[HSE06 hybrid DFT] alpha-diarsenic triselenide, point defect Pt_i, atoms exchanged with reservoirs of the pure elements (remark: a lower state may be missing; a hybrid suits this metal reservoir poorly; not checked against measurements): defect formation energy at mid-gap = 0.22 eV, most stable charge state with the Fermi level at midgap = 0.00 e, defect formation energy ΔHD,q (q = +2, EF = EV) = -1.40 eV, defect formation energy ΔHD,q (q = 0, EF = EV) = 0.22 eV, defect formation energy ΔHD,q (q = -2, EF = EV) = 3.69 eV
[HSE06 hybrid DFT] tetragonal germanium(IV) oxide, point defect K_i, atoms exchanged with reservoirs of the pure elements (remark: a lower state may be missing; not checked against measurements): defect formation energy at mid-gap = 6.56 eV, most stable charge state with the Fermi level at midgap = 1 e, defect formation energy ΔHD,q (q = +1, EF = EV) = 4.67 eV
[r2SCAN with HSE06 band edges] YAG (yttrium aluminium garnet) (space group Ia-3d), point defect Fe_i, atoms exchanged with reservoirs of the pure elements (remark: a lower state may be missing; not checked against measurements): defect formation energy at mid-gap = 3.74 eV, most stable charge state with the Fermi level at midgap = 2 e
[rev-vdW-DF2 with HSE06 band edges] rock salt lead monosulfide, point defect Bi_Pb, atoms exchanged with reservoirs of the pure elements (remark: not checked against measurements): defect formation energy at mid-gap = 0.49 eV, most stable charge state with the Fermi level at midgap = 1 e